Simulation summary

- Ca₂SiN₂ (space group P4₂/mbc): r2SCAN meta-GGA compression modulus 92 GPa